Relaxed structures from a DFT study of the reaction C6H6N* + H* → aniline at a full inhibitor layer of aniline (bound by aniline + OH* → C6H6N* + H2O; 3.3 per nm²) on hydroxylated hexagonal La2O3(0001), with 10.0 OH per nm²

They can include metastable forms and reference structures, such as a clean host or a free molecule. Learned potentials proposed many of the starting structures, and made any amorphous part.

A slab (C24H32La36N4O56), relaxed in r2SCAN+rVV10 with the first 45 atoms held:
152
Lattice="11.7859 0 0 -5.893 10.2069 0 0 0 32.5" pbc="T T F"
O 1.963 1.134 6
O 5.891 1.134 6
O 9.82 1.134 6
O -0.001 4.536 6
O 3.927 4.536 6
O 7.856 4.536 6
O -1.966 7.938 6
O 1.963 7.938 6
O 5.891 7.938 6
La -0.001 2.267 6.603
La 3.928 2.267 6.603
La 7.856 2.267 6.603
La -1.965 5.67 6.603
La 1.963 5.67 6.603
La 5.892 5.67 6.603
La -3.93 9.072 6.603
La -0.001 9.072 6.603
La 3.928 9.072 6.603
O 3.926 0 8.106
O 7.855 0 8.106
O 11.784 0 8.106
O 1.962 3.402 8.106
O 5.891 3.402 8.106
O 9.82 3.402 8.106
O -0.002 6.805 8.106
O 3.926 6.805 8.106
O 7.855 6.805 8.106
La 1.96 1.131 9.585
La 5.888 1.131 9.585
La 9.817 1.131 9.585
La -0.005 4.533 9.585
La 3.924 4.533 9.585
La 7.853 4.533 9.585
La -1.969 7.936 9.585
La 1.96 7.936 9.585
La 5.888 7.936 9.585
O -0.004 2.265 10.241
O 3.924 2.265 10.241
O 7.853 2.265 10.241
O -1.968 5.668 10.241
O 1.96 5.668 10.241
O 5.889 5.668 10.241
O -3.933 9.07 10.241
O -0.004 9.07 10.241
O 3.924 9.07 10.241
O 5.876 1.05 12.031
O 1.882 1.158 12.022
O 9.894 1.175 12.036
O 5.894 7.913 11.958
O 3.962 4.581 12.093
O 7.792 4.574 12.086
O -1.898 7.878 12.118
O 1.926 7.926 12.142
O -0.005 4.547 12.225
La 3.88 2.229 12.661
La 7.868 2.22 12.685
La 2.019 5.648 12.744
La 5.881 5.753 12.717
La -3.954 9.075 12.716
La -0.009 9.083 12.682
La 4.004 9.119 12.711
La 0.003 2.249 12.838
La -2.042 5.624 12.754
O 5.828 2.89 14.138
O 4.023 7.226 14.234
O 6.056 9.889 14.166
O 3.655 0.167 14.335
O 2.401 3.2 14.275
O 9.28 3.243 14.292
O -3.999 7.134 14.319
O 8.106 0.23 14.394
H 5.879 3.696 14.705
O -1.612 5.868 15.131
O 1.652 5.886 15.12
O 0.015 8.712 15.11
O 5.859 5.262 15.327
O -0.031 2.323 15.485
La 5.816 0.854 15.695
La 1.954 1.199 15.691
La 5.879 7.775 15.673
La 3.642 4.645 15.772
La 8.102 4.739 15.781
La 2.166 8.093 15.771
La 9.623 1.46 15.908
La -2.055 8.01 15.932
La 0.004 4.639 16.237
O 4.062 2.369 16.576
O 7.351 2.523 16.571
O 4.312 9.394 16.57
O -4.178 9.188 16.755
O 3.731 6.684 17.138
O -1.963 3.576 17.268
O -1.328 9.872 17.4
H 4.039 2.281 17.54
H 7.34 2.491 17.541
H 4.033 9.129 17.454
H 0.146 7.863 17.634
N -3.323 6.362 17.704
N -0.139 6.889 17.72
H -4.123 9.111 17.716
N 1.686 9.85 17.745
N 1.999 4.124 17.821
H 0.677 9.717 17.882
H 0.5 1.946 18.044
H 5.843 6.181 17.995
H -2.336 6.318 17.977
H 3.667 6.789 18.092
H 9.517 3.478 18.178
H 2.371 4.98 18.236
H -1.785 10.101 18.217
C 1.407 1.924 18.649
C 7.949 0.561 18.702
C 2.214 3.088 18.69
H 10.089 0.137 18.759
C 6.342 6.696 18.812
C 7.75 6.787 18.8
C 0.247 6.494 18.995
C 9.294 0.798 19.086
H 5.934 1.223 19.124
H -1.165 4.869 19.106
C 6.986 1.404 19.332
H 1.717 8.04 19.312
H -4.882 10.168 19.436
C 1.675 0.822 19.459
C 3.277 3.083 19.628
C -0.341 5.366 19.605
H 3.89 3.978 19.719
C 1.268 7.144 19.729
C 9.642 1.838 19.945
H 4.51 7.035 19.89
C 5.592 7.14 19.895
C -3.424 7.332 19.954
H -2.34 7.393 19.99
H -1.097 1.969 20.199
C 7.346 2.45 20.164
C 2.755 0.826 20.332
C 3.536 1.981 20.422
C 8.687 2.702 20.463
H 6.571 3.085 20.583
C 0.098 4.889 20.832
C 1.688 6.667 20.962
C -4.182 7.745 21.038
C 6.211 7.676 21.019
H -2.931 10.174 20.954
H 4.36 2.014 21.127
H 8.965 3.526 21.109
H -0.373 4.009 21.258
C 1.122 5.524 21.523
H 2.467 7.201 21.497
H 5.627 8.01 21.867
H -3.678 8.128 21.918
H 1.461 5.149 22.48

A slab (C24H32La36N4O56), relaxed in r2SCAN+rVV10 with the first 45 atoms held:
152
Lattice="11.7859 0 0 -5.893 10.2069 0 0 0 32.5" pbc="T T F"
O 1.963 1.134 6
O 5.891 1.134 6
O 9.82 1.134 6
O -0.001 4.536 6
O 3.927 4.536 6
O 7.856 4.536 6
O -1.966 7.938 6
O 1.963 7.938 6
O 5.891 7.938 6
La -0.001 2.267 6.603
La 3.928 2.267 6.603
La 7.856 2.267 6.603
La -1.965 5.67 6.603
La 1.963 5.67 6.603
La 5.892 5.67 6.603
La -3.93 9.072 6.603
La -0.001 9.072 6.603
La 3.928 9.072 6.603
O 3.926 0 8.106
O 7.855 0 8.106
O 11.784 0 8.106
O 1.962 3.402 8.106
O 5.891 3.402 8.106
O 9.82 3.402 8.106
O -0.002 6.805 8.106
O 3.926 6.805 8.106
O 7.855 6.805 8.106
La 1.96 1.131 9.585
La 5.888 1.131 9.585
La 9.817 1.131 9.585
La -0.005 4.533 9.585
La 3.924 4.533 9.585
La 7.853 4.533 9.585
La -1.969 7.936 9.585
La 1.96 7.936 9.585
La 5.888 7.936 9.585
O -0.004 2.265 10.241
O 3.924 2.265 10.241
O 7.853 2.265 10.241
O -1.968 5.668 10.241
O 1.96 5.668 10.241
O 5.889 5.668 10.241
O -3.933 9.07 10.241
O -0.004 9.07 10.241
O 3.924 9.07 10.241
O 5.876 1.049 12.028
O 1.882 1.159 12.021
O 9.894 1.176 12.033
O 5.896 7.913 11.957
O 3.962 4.582 12.091
O 7.792 4.574 12.087
O -1.9 7.879 12.12
O 1.925 7.924 12.144
O -0.003 4.548 12.219
La 3.88 2.229 12.663
La 7.868 2.219 12.684
La 2.019 5.647 12.745
La 5.88 5.754 12.717
La -3.958 9.078 12.718
La -0.01 9.083 12.682
La 4.006 9.12 12.713
La 0.002 2.249 12.842
La -2.038 5.622 12.752
O 5.831 2.883 14.14
O 4.028 7.225 14.233
O 6.046 9.902 14.162
O 3.648 0.166 14.336
O 2.409 3.202 14.277
O 9.289 3.238 14.282
O -4.004 7.139 14.322
O 8.112 0.223 14.39
H 5.876 3.692 14.704
O -1.612 5.865 15.128
O 1.65 5.89 15.124
O 0.011 8.715 15.109
O 5.859 5.256 15.322
O -0.021 2.336 15.486
La 5.814 0.854 15.702
La 1.957 1.2 15.699
La 5.875 7.763 15.688
La 3.64 4.648 15.774
La 8.105 4.732 15.773
La 2.168 8.1 15.763
La 9.637 1.459 15.897
La -2.065 8.013 15.918
La 0.003 4.65 16.258
O 4.064 2.378 16.582
O 7.361 2.515 16.564
O 4.311 9.397 16.577
O -4.193 9.188 16.761
O 3.741 6.697 17.124
O -1.961 3.566 17.262
O -1.361 9.881 17.39
H 4.039 2.286 17.545
H 7.35 2.487 17.534
H 4.017 9.142 17.458
H 0.147 7.857 17.629
N -3.336 6.361 17.688
N -0.18 6.898 17.724
H -4.113 9.114 17.72
N 1.663 9.837 17.743
N 2.009 4.142 17.838
H 0.656 9.693 17.881
H 0.473 1.986 18.039
H 5.864 5.932 17.983
H -2.35 6.384 17.968
H 3.747 6.829 18.077
H 9.519 3.471 18.172
H -1.807 10.106 18.214
H 2.397 4.989 18.257
C 1.379 1.945 18.645
C 7.916 0.555 18.698
C 2.206 3.095 18.697
H 10.058 0.145 18.766
C 6.311 6.487 18.804
C 7.701 6.725 18.781
C 0.203 6.491 18.997
C 9.258 0.802 19.087
H 5.895 1.205 19.107
H -1.265 4.919 19.124
C 6.945 1.394 19.32
H 1.722 7.993 19.3
C 1.625 0.832 19.447
H -4.947 10.19 19.414
C 3.268 3.061 19.636
C -0.415 5.383 19.611
H 3.899 3.942 19.734
C 1.25 7.11 19.721
C 9.595 1.849 19.942
H 4.464 6.622 19.905
C 5.527 6.853 19.893
C -3.526 7.345 19.925
H -2.454 7.517 19.952
C 7.293 2.447 20.147
H -1.146 1.988 20.2
C 2.704 0.808 20.322
C 3.507 1.947 20.421
C 8.631 2.71 20.451
H 6.514 3.08 20.559
C 0.024 4.889 20.832
C 1.669 6.617 20.948
H -3 10.148 20.939
C 6.094 7.464 21.006
C -4.316 7.688 21.011
H 4.331 1.959 21.126
H 8.901 3.538 21.094
H -0.472 4.027 21.265
C 1.076 5.49 21.512
H 2.469 7.128 21.476
H 5.484 7.735 21.858
H -3.851 8.134 21.884
H 1.414 5.102 22.464

A slab (C18H25La36N3O56), relaxed in r2SCAN+rVV10 with the first 45 atoms held:
138
Lattice="11.7859 0 0 -5.893 10.2069 0 0 0 32.5" pbc="T T F"
O 1.963 1.134 6
O 5.891 1.134 6
O 9.82 1.134 6
O -0.001 4.536 6
O 3.927 4.536 6
O 7.856 4.536 6
O -1.966 7.938 6
O 1.963 7.938 6
O 5.891 7.938 6
La -0.001 2.267 6.603
La 3.928 2.267 6.603
La 7.856 2.267 6.603
La -1.965 5.67 6.603
La 1.963 5.67 6.603
La 5.892 5.67 6.603
La -3.93 9.072 6.603
La -0.001 9.072 6.603
La 3.928 9.072 6.603
O 3.926 0 8.106
O 7.855 0 8.106
O 11.784 0 8.106
O 1.962 3.402 8.106
O 5.891 3.402 8.106
O 9.82 3.402 8.106
O -0.002 6.805 8.106
O 3.926 6.805 8.106
O 7.855 6.805 8.106
La 1.96 1.131 9.585
La 5.888 1.131 9.585
La 9.817 1.131 9.585
La -0.005 4.533 9.585
La 3.924 4.533 9.585
La 7.853 4.533 9.585
La -1.969 7.936 9.585
La 1.96 7.936 9.585
La 5.888 7.936 9.585
O -0.004 2.265 10.241
O 3.924 2.265 10.241
O 7.853 2.265 10.241
O -1.968 5.668 10.241
O 1.96 5.668 10.241
O 5.889 5.668 10.241
O -3.933 9.07 10.241
O -0.004 9.07 10.241
O 3.924 9.07 10.241
O 5.893 7.902 11.935
O 5.878 1.066 12.018
O 1.901 1.151 12.019
O 9.887 1.202 12.02
O 7.774 4.547 12.079
O 3.979 4.557 12.09
O -1.893 7.891 12.14
O 1.908 7.924 12.142
O -0.007 4.558 12.315
La 3.89 2.235 12.672
La 7.867 2.208 12.719
La -2.07 5.628 12.708
La 5.879 5.759 12.713
La -3.977 9.068 12.682
La 0.005 9.112 12.723
La 3.983 9.132 12.72
La 0.014 2.224 12.812
La 2.064 5.652 12.77
O 6.012 9.844 14.106
O 5.831 2.807 14.2
O 2.287 3.251 14.224
O 4.042 7.242 14.196
O 3.647 0.088 14.331
O 9.298 3.304 14.349
O -4.016 7.111 14.303
O 8.21 0.224 14.388
H 5.91 3.664 14.691
O -1.58 5.928 15.055
O 1.776 5.861 15.163
O 0.041 8.759 15.155
O 5.872 5.198 15.291
O -0.06 2.215 15.491
La 5.829 7.793 15.63
La 1.988 1.196 15.653
La -2.106 8.076 15.743
La -0.013 4.552 15.833
La 8.124 4.766 15.823
La 5.672 0.934 15.949
La 3.725 4.522 15.88
La 2.157 8.064 15.864
La 9.592 1.44 15.955
O 3.85 2.295 16.534
O 4.286 9.393 16.636
O 7.365 2.558 16.686
O -4.192 9.218 16.707
O 3.945 6.655 17.089
O -1.834 3.65 17.229
H 4.119 9.075 17.529
O -1.358 9.602 17.484
H 7.396 2.543 17.654
N -3.084 6.372 17.725
H -4.206 9.059 17.66
N 0.284 6.242 17.82
N 1.585 9.703 17.818
H 0.595 9.459 17.935
H 1.284 3.716 17.951
H -2.108 6.201 17.98
H 3.819 6.626 18.046
H 6.093 6.468 18.137
H -0.026 7.157 18.145
H -2.034 3.764 18.163
H -1.956 9.827 18.202
C 1.835 4.493 18.485
C 1.299 5.813 18.613
H 9.928 0.285 18.719
C -3.706 7.079 18.724
C 7.757 0.454 18.762
C 6.669 7.138 18.774
H 3.33 3.068 19.043
C 9.081 0.85 19.09
H 5.695 0.891 19.24
C 2.96 4.076 19.199
C 6.726 1.183 19.422
C 1.925 6.625 19.601
H 4.919 8.019 19.639
C 6.004 7.992 19.644
C -3.012 7.843 19.692
H -1.928 7.787 19.719
H 1.529 7.622 19.767
C 9.338 1.924 19.936
C 3.587 4.926 20.098
H 10.37 2.182 20.153
C 6.997 2.257 20.252
C 3.021 6.188 20.319
C 8.308 2.662 20.506
C 6.71 8.789 20.54
C -3.685 8.678 20.57
H 6.171 2.79 20.711
H 4.461 4.61 20.652
H 3.456 6.844 21.066
H 8.516 3.503 21.155
H 6.19 9.454 21.218
H -3.116 9.259 21.288
